SrMgIn₈ (P4/m, tetragonal)
functional: r²SCAN
current spin polarization (I_maj − I_min)/(I_maj + I_min): 0.0 %

YCuO₃ (P6₃/mmc, hexagonal)
functional: r²SCAN
daylight transmittance at a film thickness of 200 nm: 0.0 %